Simulation summary

At the r²SCAN level, Ge-for-Al substitution at the Σ5 (310)[001] symmetric tilt grain boundary in RhAl of CsCl type (substitutional at the most compressed Al site, one solute per 0.84 nm²) (remark: not checked against measurements) shows a segregation energy from a substitutional site in bulk RhAl (negative if bound) of -0.53 eV.